DFT results

We ran r²SCAN on r²SCAN+rVV10 geometries on one H2 molecule in non-crystalline Ta3N5 (remark: not checked against measurements; a learned potential made the glass; for the intact gas, which may also react with the glass) and found that its energy of solution at the energetically preferred site (w.r.t. the free gas, negative means bound, median of 5 model cells) is 0.34 eV.

We ran r²SCAN+rVV10 on one NO molecule in non-crystalline TiSi2O6 (remark: not checked against measurements; a learned potential made the glass; the search can miss sites where the gas takes an electron or reacts; in some cells counted from a lower form of the glass) and found that its energy of solution at the energetically preferred site (w.r.t. the free gas, negative means bound, median of 5 model cells) is -0.45 eV and its ΔE_sol with ZPE (most stable site, relative to the free gas, < 0 if bound, median of 5 cells) is -0.41 eV.

We ran rev-vdW-DF2 on r²SCAN+rVV10 geometries on one He atom in non-crystalline LaAlO3 (remark: not checked against measurements; a learned potential made the glass; in some cells a lower site may be missing) and found that its energy of solution at the energetically preferred site (w.r.t. the free gas, negative means bound, median of 5 model cells) is 0.22 eV.

When one He atom in non-crystalline In2O3 is calculated with PBE0-D3(BJ) on r²SCAN+rVV10 geometries (remark: not checked against measurements; a learned potential made the glass), the energy of solution at the energetically preferred site (w.r.t. the free gas, negative means bound, median of 5 model cells) is 0.44 eV.

When one H2 molecule in amorphous Sc2O3 is calculated with rev-vdW-DF2 on r²SCAN+rVV10 geometries (remark: not checked against measurements; a learned potential made the glass; for the intact gas, which may also react with the glass), the energy of solution at the energetically preferred site (w.r.t. the free gas, negative means bound, median of 5 model cells) is 0.50 eV.

We ran rev-vdW-DF2 on r²SCAN+rVV10 geometries on one H2 molecule in non-crystalline La2Si2O7 (remark: not checked against measurements; a learned potential made the glass) and found that its energy of solution at the energetically preferred site (w.r.t. the free gas, negative means bound, median of 5 model cells) is -0.03 eV.